With r²SCAN with HSE06 band edges, we obtain for an O monovacancy in wolframite-type MgMoO4 (site 4g at 0.28 0.39 0.06) (remark: further charges may be stable) a ZPL energy for hole capture by the +1 charge state of 2.86 eV, an E_rel (h⁺ capture at q = +1) of 1.11 eV, a mean phonon energy of the q → q + 1 hole-capture transition with q = +1 of 67 meV, a Huang–Rhys factor S (lower bound, hole capture, q = +1) of 16.7, a classical barrier for nonradiative hole capture in charge state +1 of 0.68 eV and a PL peak position for radiative hole capture by the +1 charge state of 1.74 eV.